DFT results

Q: What does DFT-r2SCAN give for As occupying a Si site at the coincidence-site-lattice Σ5 (310)[001] symmetric tilt boundary in fluorite NiSi₂ (replacing Si at the most compressed boundary site, coverage of one solute atom per 0.92 nm²) (remark: not checked against measurements)?
A: The energy change on moving the solute from a substitutional site in bulk NiSi₂ to the segregation site is 0.24 eV.